First-principles data

| Crystal | Space group | Case | Theory | Remark | Computed direct gap Eg,dir [eV] | expt. |
|---|---|---|---|---|---|---|
| SrHF | P4/nmm | (101) surface, 13.3 Å film | PBEsol+D3 | - | 2.857 | - |
| ordered Mg₀.₄Zn₀.₆S | I-4m2 | (1 0 0) surface, t_film = 5.8 Å | GAM | - | 2.499 | - |
| Hf₂ZrTiSe₈ | P2 | 2D sheet, 2-layer | DFT (LDA) | - | 0.163 | - |
| ZrICl | C2/m | 2D sheet, 2-layer | rVV10 | - | 0.612 | - |
| Ge₆SiC | Cm | (0 1 0) surface, t_film = 3.8 Å | DFT-PBEsol | - | 0.819 | - |
| CuIn2PSe2 | I-4m2 | (100) surface, 10.3 Å film | DFT-PBEsol | doubtful: the gap is so narrow that the bands may be crossed or inverted | 0.080 | - |
| SrYCuS₃ | P2₁/m | - | DFT-HSE06 | - | 1.751 | - |
| Mg₂SiO₄ (dimagnesium silicate) | Fddd | (0 0 1) surface, t_film = 10.8 Å | HISS | - | 6.005 | bulk Mg2SiO4 (forsterite, Pnma): band gap = 8.7 eV (300 K, normal-incidence specular reflectance) |